Calculated properties

- tetragonal BaIn2Sn2 in #139: r2SCAN zz component of the Ba electric-field-gradient tensor in its principal axis system -0.93 ×10²¹ V/m², ηQ(Ba) 0.00, Ba NQCC (absolute value) 5.31 MHz, highest pure quadrupole resonance frequency of barium 2.66 MHz, zz component of the In electric-field-gradient tensor in its principal axis system -6.42 ×10²¹ V/m², ηQ(In) 0.00
- orthorhombic MgAg2Ga5 in #55: r2SCAN calculated energy gap 0.00 eV
- triclinic C14H22Cd2N6O12 in #2: r2SCAN+rVV10 linear pressure coefficient of Eg -36.8 meV/GPa, calculated volume deformation potential of the band gap aV 0.73 eV, calculated rate of change of the minimum vertical gap with the natural logarithm of volume 0.84 eV, bulk modulus 19.8 GPa
- monoclinic YFeGe2O7 in #12: r2SCAN+U effective mass of holes in the b direction 6.4 mₑ, m*h,a 14 mₑ, hole effective mass perpendicular to the ab plane 36 mₑ
- orthorhombic U3Co2Ge7 in #65: r2SCAN largest magnetic moment from the spin density integrated over an atomic sphere 2.40 μ_B
- orthorhombic Cs2AuPS4 in #57: r2SCAN+rVV10 shifted to the HSE06 gap photon energy at which the direct absorption coefficient reaches 1 μm⁻¹ 3.26 eV, calculated optical absorption onset relative to Eg 0.23 eV, photon energy at which the direct absorption coefficient reaches 10 μm⁻¹ 3.49 eV, α_dir(589 nm) 0.00 per μm, ideal PCE at 0.5 μm absorber thickness (direct transitions only) 2.4 %
- orthorhombic La6ZnGa5 in #71: r2SCAN λ at the reflectance dip 630 nm, reflectivity at the bottom of the spectral dip 58 %
- tetragonal CaPt2AlSn in #129: r2SCAN formation energy -0.93 eV atom⁻¹